Simulation summary

Formula	Space group	Theory	Result
Cu2Sc2Ba3O5Te2	I4/mmm	HISS	single-crystal elastic constant C13 52.61 GPa; single-crystal elastic constant C33 94.03 GPa; single-crystal elastic constant C44 33.54 GPa; Poisson's ratio (Voigt–Reuss–Hill average) 0.285; v_L (polycrystal) 4.724 km s⁻¹; shear sound speed (polycrystalline) 2.591 km s⁻¹
BiSr2I	R-3m	PBEsol	single-crystal elastic constant C13 15.21 GPa; single-crystal elastic constant C33 29.43 GPa; single-crystal elastic constant C44 14.88 GPa; Poisson's ratio (Voigt–Reuss–Hill average) 0.255; v_L (polycrystal) 2.754 km s⁻¹; shear sound speed (polycrystalline) 1.579 km s⁻¹
Ca4P2HI	R-3m	PBEsol	single-crystal elastic constant C13 24.05 GPa; single-crystal elastic constant C33 30.64 GPa; single-crystal elastic constant C44 25.64 GPa; Poisson's ratio (Voigt–Reuss–Hill average) 0.250; v_L (polycrystal) 4.490 km s⁻¹; shear sound speed (polycrystalline) 2.591 km s⁻¹
Cd5SSe4	R3m	PBEsol	single-crystal elastic constant C13 38.17 GPa; single-crystal elastic constant C33 84.96 GPa; single-crystal elastic constant C44 13.60 GPa; Poisson's ratio (Voigt–Reuss–Hill average) 0.365; v_L (polycrystal) 3.681 km s⁻¹; shear sound speed (polycrystalline) 1.695 km s⁻¹
BeMgGeTe4	I-4	PBEsol	single-crystal elastic constant C13 29.09 GPa; single-crystal elastic constant C33 50.81 GPa; single-crystal elastic constant C44 25.34 GPa; Poisson's ratio (Voigt–Reuss–Hill average) 0.281; v_L (polycrystal) 3.348 km s⁻¹; shear sound speed (polycrystalline) 1.846 km s⁻¹
Pb4SnTe5	I4/mmm	PBEsol	single-crystal elastic constant C13 3.51 GPa; single-crystal elastic constant C33 128.4 GPa; single-crystal elastic constant C44 15.28 GPa; Poisson's ratio (Voigt–Reuss–Hill average) 0.242; v_L (polycrystal) 3.213 km s⁻¹; shear sound speed (polycrystalline) 1.873 km s⁻¹
SnTiS2Se2	P-3m1	HSE06+D3(BJ)	single-crystal elastic constant C13 14.44 GPa; single-crystal elastic constant C33 51.16 GPa; single-crystal elastic constant C44 13.08 GPa; Poisson's ratio (Voigt–Reuss–Hill average) 0.242
ScZnIn2	P4/mmm	WC	single-crystal elastic constant C13 50.24 GPa; single-crystal elastic constant C33 136.7 GPa; single-crystal elastic constant C44 54.49 GPa; Poisson's ratio (Voigt–Reuss–Hill average) 0.238; v_L (polycrystal) 4.529 km s⁻¹; shear sound speed (polycrystalline) 2.654 km s⁻¹
KCsSe	P4/nmm	PBEsol	single-crystal elastic constant C13 13.06 GPa; single-crystal elastic constant C33 28.36 GPa; single-crystal elastic constant C44 6.03 GPa; Poisson's ratio (Voigt–Reuss–Hill average) 0.309; v_L (polycrystal) 2.648 km s⁻¹; shear sound speed (polycrystalline) 1.391 km s⁻¹
LuMn2O6	P-31m	PBEsol	single-crystal elastic constant C13 125.8 GPa; single-crystal elastic constant C33 216.5 GPa; single-crystal elastic constant C44 90.69 GPa; largest local magnetic moment (spin contribution) 2.086 Bohr magnetons; Poisson's ratio (Voigt–Reuss–Hill average) 0.309; v_L (polycrystal) 6.575 km s⁻¹
HgMgS2	P-4m2	PBEsol	single-crystal elastic constant C13 51.68 GPa; single-crystal elastic constant C33 64.81 GPa; single-crystal elastic constant C44 24.07 GPa; Poisson's ratio (Voigt–Reuss–Hill average) 0.371; v_L (polycrystal) 3.999 km s⁻¹; shear sound speed (polycrystalline) 1.810 km s⁻¹
Ir3Cu	P4/mmm	BEEF-vdW	single-crystal elastic constant C13 184.7 GPa; single-crystal elastic constant C33 317.7 GPa; single-crystal elastic constant C44 161.2 GPa; Poisson's ratio (Voigt–Reuss–Hill average) 0.263; v_L (polycrystal) 4.843 km s⁻¹; shear sound speed (polycrystalline) 2.745 km s⁻¹